Computed values

PET-OMAD-S (machine-learned potential) predicts that AlGa5P6 (space group Cm, monoclinic) ((100) biaxial strain, ε = -1%) has an E_strained − E_unstrained of 2.229 meV/atom and an average in-plane stress (σxx + σyy)/2 (tensile > 0) of -1.805 GPa.
PET-MAD-S 1.6 (machine-learned potential) gives Ba2TiSnO6 (space group P4/mmm) (+2% uniaxial strain along [001]) an E_strained − E_unstrained of 4.002 meV/atom and an applied uniaxial stress (σ > 0 for tension) of 4.614 GPa.
DFT-PBE predicts that SiO2 (space group Fd-3m) (+1% biaxial strain in the (110) plane) has an E_strained − E_unstrained of 2.494 meV/atom and an average in-plane stress (σxx + σyy)/2 (tensile > 0) of 2.496 GPa.
AM05 gives ScNbC2 (space group R-3m, rhombohedral) (under biaxial strain of +1% in the (0001) plane, other dimensions fixed) (remark: doubtful: it includes the strain energy of another functional's geometry) an E_strained − E_unstrained of 11.01 meV/atom.
Stillinger-Weber (force field) predicts that a free-standing 2D crystal of W2MoS5Se (uniaxial strain of +1% parallel to the shortest primitive vector, no Poisson relaxation) has an E_strained − E_unstrained of 1.066 meV/atom and a uniaxial stress as force per unit width (positive for tension) of 1.177 N/m.
DFT-PBEsol gives LaYAl2O6 (space group Imm2, orthorhombic) ([001]–[100] shear strain: +3.6%) an E_strained − E_unstrained of 3.965 meV/atom and a shear stress of 3.341 GPa.
DFT-PBEsol predicts that InGaAl6N8 (space group Pm, monoclinic) (under uniaxial strain of -1.2% in the [010] direction) has an E_strained − E_unstrained of 1.506 meV/atom and an applied uniaxial stress (σ > 0 for tension) of -3.534 GPa.
GFN1-xTB (tight binding) gives InGa5P6 (space group P3m1, trigonal) ([1-100]–[11-20] shear strain: +3.6%) an E_strained − E_unstrained of 3.349 meV/atom and a shear stress of 1.336 GPa.
PET-OMat-S (machine-learned potential) predicts that Ge11C (space group P3m1) (+0.8% biaxial strain in the (0001) plane) has an E_strained − E_unstrained of 1.286 meV/atom and an average in-plane stress (σxx + σyy)/2 (tensile > 0) of 1.147 GPa.
DFT-PBE predicts that Cr3Si-type Mo3Pt ((111) biaxial strain, ε = -1%) has an E_strained − E_unstrained of 2.010 meV/atom and an average in-plane stress (σxx + σyy)/2 (tensile > 0) of -2.254 GPa.
PET-OMat-S (machine-learned potential) gives Rb4PtPdF12 (space group R-3m, rhombohedral) ((0001) biaxial strain, ε = -0.8%) an E_strained − E_unstrained of 0.198 meV/atom and an average in-plane stress (σxx + σyy)/2 (tensile > 0) of -0.214 GPa.
DFT-PBE gives Li2AgAl3O6 (space group C2/m) (-1.6% biaxial strain in the (001) plane) an E_strained − E_unstrained of 3.740 meV/atom and an average in-plane stress (σxx + σyy)/2 (tensile > 0) of -3.891 GPa.
GFN1-xTB (tight binding) predicts that 4H-SiC ((0001) biaxial strain, ε = +1%) has an E_strained − E_unstrained of 3.408 meV/atom and an average in-plane stress (σxx + σyy)/2 (tensile > 0) of 4.750 GPa.
DFT-PBE gives rutile TiO2 (space group P42/mnm) (-1.5% biaxial strain in the (100) plane) an E_strained − E_unstrained of 4.792 meV/atom and an average in-plane stress (σxx + σyy)/2 (tensile > 0) of -4.773 GPa.
PET-OMat-S (machine-learned potential) gives HfZr2NbO8 (space group P-4m2, tetragonal) ((110) biaxial strain, ε = +1.5%) an E_strained − E_unstrained of 5.201 meV/atom and an average in-plane stress (σxx + σyy)/2 (tensile > 0) of 4.763 GPa.
DFT-PBE predicts that ordered Ge0.7Si0.3 (space group R3m, rhombohedral) (under uniaxial strain of +4.5% in the [0001] direction, other dimensions fixed) has an E_strained − E_unstrained of 19.96 meV/atom and an applied uniaxial stress (σ > 0 for tension) of 5.827 GPa.
PET-OMAD-S (machine-learned potential) predicts that ScGeSbTe4 (space group I-4m2, tetragonal) ((001) biaxial strain, ε = -0.75%) has an E_strained − E_unstrained of 1.410 meV/atom and an average in-plane stress (σxx + σyy)/2 (tensile > 0) of -1.046 GPa.
GFN1-xTB (tight binding) gives a free-standing 2D crystal of ordered WS1.5Se0.5 (uniaxially strained by +1.5% along a shortest lattice vector) an E_strained − E_unstrained of 2.244 meV/atom and a uniaxial stress as force per unit width (positive for tension) of 1.562 N/m.
DFT-PBEsol gives a free-standing 2D crystal of In6Se5S (uniaxially strained by +2% along a shortest lattice vector) an E_strained − E_unstrained of 2.100 meV/atom and a uniaxial stress as force per unit width (positive for tension) of 0.970 N/m.
PET-OMat-S (machine-learned potential) predicts that HfZr5N6 (space group P2/m) (-1.2% biaxial strain in the (001) plane) has an E_strained − E_unstrained of 4.286 meV/atom and an average in-plane stress (σxx + σyy)/2 (tensile > 0) of -4.816 GPa.
EAM (force field) predicts that TiNiCu2Al8 (space group P422, tetragonal) (under biaxial strain of +2.4% in the (110) plane, other dimensions fixed) has an E_strained − E_unstrained of 8.805 meV/atom and an average in-plane stress (σxx + σyy)/2 (tensile > 0) of 3.381 GPa.
SevenNet-0 (machine-learned potential) gives InGaAlAs3 (space group P3m1, trigonal) ([0001]–[11-20] shear strain: +3.6%) an E_strained − E_unstrained of 1.933 meV/atom and a shear stress of 0.694 GPa.
CHGNet 0.3.0 (machine-learned potential) gives V2RuFe (space group P4/mmm) (-1.6% biaxial strain in the (100) plane) an E_strained − E_unstrained of 2.211 meV/atom and an average in-plane stress (σxx + σyy)/2 (tensile > 0) of -1.821 GPa.
DFT-PBE predicts that KLi6BiO6 (space group R-3m, rhombohedral) (under uniaxial strain of +1% in the [1-100] direction) has an E_strained − E_unstrained of 0.275 meV/atom and an applied uniaxial stress (σ > 0 for tension) of 0.997 GPa.